Task: estimate the GGA-PBEsol result for neutral antisite strontium on the magnesium sublattice (SrMg) (8-fold site) in Sr$_{4}$Mg$_{3}$Al (P4/mmm) (32-atom simulation cell).
Answer: electronic density of states near the Fermi level (within about 0.4 eV) 0.804 states/eV per atom

Q: What does HSE give for Sr$_{3}$RhN$_{3}$ (P6$_{3}$/m)?
A: The electronic density of states near the Fermi level (within about 0.4 eV) is 0.156 states/eV per atom.

Task: estimate the r²SCAN result for Y$_{5}$Sc$_{3}$ (P4mm).
Answer: electronic density of states near the Fermi level (within about 0.4 eV) 1.719 states/eV per atom

Task: estimate the r²SCAN result for Te substituting for Se in La3BiSe2 (P-3m1) (1 in 8).
Answer: electronic density of states near the Fermi level (within about 0.4 eV) 0.505 states/eV per atom

Task: estimate the MS1 result for substitutional carbon on the phosphorus site (CP) in CuPS (Pnma) (1 out of 8).
Answer: electronic density of states near the Fermi level (within about 0.4 eV) 0.219 states/eV per atom

Q: What does HSEsol give for neutral antisite platinum on the copper sublattice (PtCu) (site 1 of 2) in PtCu$_{6}$Zn (P4/mmm) (32-atom simulation cell)?
A: The electronic density of states near the Fermi level (within about 0.4 eV) is 0.217 states/eV per atom.

Task: estimate the r²SCAN result for a neutral interstitial hydrogen atom (H$_{\mathrm{i}}$) in Ti$_{2}$Hf$_{3}$C$_{3}$N$_{2}$ (R3m) (40-atom simulation cell).
Answer: electronic density of states near the Fermi level (within about 0.4 eV) 0.248 states/eV per atom

Q: What does r²SCAN give for a neutral lanthanum vacancy (VLa) in CaLaCo$_{4}$ (F$\bar{4}$3m) (24-atom simulation cell)?
A: The electronic density of states near the Fermi level (within about 0.4 eV) is 0.770 states/eV per atom, the spin polarization around the Fermi energy is -60.77 %, the total spin magnetic moment of the cell is 21.21 Bohr magnetons and the largest local magnetic moment (spin contribution) is 1.812 Bohr magnetons.

Task: estimate the r2SCAN-L result for Zr$_{3}$Ru$_{4}$Ga (R$\bar{3}$m).
Answer: electronic density of states near the Fermi level (within about 0.4 eV) 0.402 states/eV per atom

Q: What does HSE give for substitutional copper on the magnesium site (CuMg) in hexagonal magnesium diboride (dopant: Cu, 6.25%)?
A: The electronic density of states near the Fermi level (within about 0.4 eV) is 0.188 states/eV per atom.

Q: What does HSEsol give for a neutral barium vacancy (VBa) (site 1 of 2) in Ba$_{8}$Sb$_{5}$Te (I$\bar{4}$) (28-atom simulation cell)?
A: The electronic density of states near the Fermi level (within about 0.4 eV) is 0.707 states/eV per atom.

Q: What does DFT-LDA give for In$_{6}$N$_{3}$PAs$_{2}$ (P31m)?
A: The electronic density of states near the Fermi level (within about 0.4 eV) is 0.152 states/eV per atom.

Task: estimate the r2SCAN+SOC result for Zr2Al (Cmcm).
Answer: electronic density of states near the Fermi level (within about 0.4 eV) 0.870 states/eV per atom

Q: What does r²SCAN give for substitutional ruthenium on the iridium site (RuIr) (6-fold site) in Ir$_{3}$Ni$_{5}$Si$_{8}$ (Cm) (1 out of 6)?
A: The electronic density of states near the Fermi level (within about 0.4 eV) is 0.211 states/eV per atom.

Q: What does HSE give for BaSrPt$_{8}$B$_{2}$ (P6/mmm)?
A: The electronic density of states near the Fermi level (within about 0.4 eV) is 0.359 states/eV per atom.

Q: What does r2SCAN+D3(BJ)+SOC give for neutral antisite rhodium on the iridium sublattice (RhIr) in Nb$_{2}$IrRh (P4/mmm) (32-atom simulation cell)?
A: The electronic density of states near the Fermi level (within about 0.4 eV) is 0.802 states/eV per atom.